{"compound": "ordered Cs2MgPbAs0.5P1.5", "space_group": "Fmm2, No. 42", "method": "HSE", "remark": "doubtful: it includes the strain energy of another functional's geometry", "heat of formation [eV/atom]": -0.4}
{"compound": "Mo3SnS7Te", "space_group": "P3m1, No. 156", "method": "LDA", "remark": "doubtful: it includes the strain energy of another functional's geometry", "heat of formation [eV/atom]": -0.7}
{"compound": "NiPSe3", "space_group": "C2/m, No. 12", "method": "r2SCAN+rVV10", "remark": "not the ground state", "heat of formation [eV/atom]": -0.3}
{"compound": "WRhPt", "space_group": "Imm2", "method": "r²SCAN", "heat of formation [eV/atom]": -0.3}
{"compound": "Cs2TeI4", "space_group": "I4/mmm, No. 139", "method": "r2SCAN+D3(BJ)-ATM", "heat of formation [eV/atom]": -1.3}
{"compound": "MnTe4", "space_group": "P4/mcc, No. 124", "method": "GGA-PBEsol", "remark": "not the ground state", "heat of formation [eV/atom]": 0.1}
{"compound": "MgHf2S4", "space_group": "C2/m, No. 12", "method": "PET-OMat-S (machine-learned potential)", "heat of formation [eV/atom]": -1.5}
{"compound": "SrCuGaN", "space_group": "P4/nmm, No. 129", "method": "rev-vdW-DF2", "remark": "doubtful: it includes the strain energy of another functional's geometry", "heat of formation [eV/atom]": -0.5}
{"compound": "La8Pt5AuPb2", "space_group": "Fmm2, No. 42", "method": "HSE", "remark": "doubtful: it includes the strain energy of another functional's geometry", "heat of formation [eV/atom]": -1.0}
{"compound": "Ti2VSi2", "space_group": "P4/mbm, No. 127", "method": "GGA-PBEsol", "heat of formation [eV/atom]": -0.8}
{"compound": "Mg2ScSn3", "space_group": "Cmmm, No. 65", "method": "HSE", "remark": "doubtful: it includes the strain energy of another functional's geometry", "heat of formation [eV/atom]": -0.3}
{"compound": "Ru2GeSi", "space_group": "P21", "method": "PET-OMAD-S (machine-learned potential)", "heat of formation [eV/atom]": -0.5}
{"compound": "GaSnTe", "space_group": "R-3m, No. 166", "method": "HSE06+D3(BJ)", "remark": "doubtful: it includes the strain energy of another functional's geometry", "heat of formation [eV/atom]": -0.2}
{"compound": "Y6Rh5Pd", "space_group": "Cmmm", "method": "vdW-DF3-opt2", "remark": "doubtful: it includes the strain energy of another functional's geometry", "heat of formation [eV/atom]": -0.9}
{"compound": "CoPtO3", "space_group": "Cmmm, No. 65", "method": "r2SCAN-L", "remark": "doubtful: it includes the strain energy of another functional's geometry", "heat of formation [eV/atom]": -0.8}
{"compound": "Cu3Al", "space_group": "P3m1, No. 156", "method": "GGA-PBEsol", "heat of formation [eV/atom]": 0.0, "measured": "Cu3Al (phase not stated): formation enthalpy = -16.8 kcal/mol (298 K)"}
{"compound": "CaPtGe", "space_group": "Imm2, No. 44", "method": "LDA", "remark": "doubtful: it includes the strain energy of another functional's geometry", "heat of formation [eV/atom]": -0.9}
{"compound": "Sc6Se2S3", "space_group": "C2/m, No. 12", "method": "SCAN+rVV10", "remark": "doubtful: it includes the strain energy of another functional's geometry", "heat of formation [eV/atom]": -1.8}
{"compound": "Cd4SnS4Se", "space_group": "R3m, No. 160", "method": "r²SCAN", "heat of formation [eV/atom]": -0.7}
{"compound": "NiGe2", "space_group": "Fm-3m, No. 225", "method": "MACE-MPA-0 (machine-learned potential)", "heat of formation [eV/atom]": -0.2}
{"compound": "Na5GaGe2", "space_group": "P21/m", "method": "GGA-PBEsol", "heat of formation [eV/atom]": -0.1}
{"compound": "Ti4Ni3Ag5Al4", "space_group": "P-43m, No. 215", "method": "SevenNet-0 (machine-learned potential)", "heat of formation [eV/atom]": -0.2}
{"compound": "WMoGeSi3", "space_group": "Cmcm", "method": "MACE-MPA-0 (machine-learned potential)", "heat of formation [eV/atom]": -0.3}
{"compound": "Ba2Zn7Al", "space_group": "P-4m2", "method": "HSE", "heat of formation [eV/atom]": -0.2}
{"compound": "NiSn2", "space_group": "Pnma", "method": "r²SCAN", "heat of formation [eV/atom]": -0.1}
{"compound": "Ba2PdGe", "space_group": "R3m, No. 160", "method": "PET-MAD-S 1.6 (machine-learned potential)", "heat of formation [eV/atom]": -0.7}
{"compound": "Ga6S6TeSe2", "space_group": "C2/m, No. 12", "method": "LDA", "remark": "doubtful: it includes the strain energy of another functional's geometry", "heat of formation [eV/atom]": -0.6}
{"compound": "Y3In3Se2S4", "space_group": "P1, No. 1", "method": "r²SCAN", "heat of formation [eV/atom]": -1.6}
{"compound": "SrAl4O7", "space_group": "C2/c, No. 15", "method": "LDA", "remark": "doubtful: it includes the strain energy of another functional's geometry", "heat of formation [eV/atom]": -3.4}
{"compound": "MgSc3Ru2", "space_group": "P4/mmm, No. 123", "method": "HSE", "remark": "doubtful: it includes the strain energy of another functional's geometry", "heat of formation [eV/atom]": -0.6}
{"compound": "Nb8Ir", "space_group": "I4/mmm, No. 139", "method": "r2SCAN+SOC", "heat of formation [eV/atom]": -0.2}
{"compound": "ZrTi2Co6P6", "space_group": "Fmmm, No. 69", "method": "r²SCAN", "heat of formation [eV/atom]": -0.8}